crystal; symmetry; theory; magnetization M [μB per atom]
K2MgSiO4; C2221; r²SCAN; 0.00
BVO (BiVO4); R3m, no. 160; r²SCAN; 0.00